DFT results

β-Ga2O3 (C2/m), Mg on Ga's site next to interstitial H, in its lowest form at each charge / HSE06 (remark: the supercell may bias an open shell's anisotropy; not checked against measurements) / lowest eigenvalue of the elastic dipole tensor in charge state +1, with the Fermi level at the VBM (positive for lattice expansion): 2.1 eV / P2 (principal elastic dipole components ordered P1 ≤ P2 ≤ P3, positive = expansive), q = +1, EF = E_VBM: 6.8 eV / elastic dipole tensor, max. principal value (q = +1, EF at VBM, > 0 for expansion): 9.9 eV
wurtzite AlN, Li_Al defect, ground-state structure at each charge state q / HSE06 (remark: not checked against measurements) / lowest eigenvalue of the elastic dipole tensor in charge state -2, with the Fermi level at the VBM (positive for lattice expansion): -8.1 eV / P2 (principal elastic dipole components ordered P1 ≤ P2 ≤ P3, positive = expansive), q = -2, EF = E_VBM: 13.4 eV / elastic dipole tensor, max. principal value (q = -2, EF at VBM, > 0 for expansion): 13.4 eV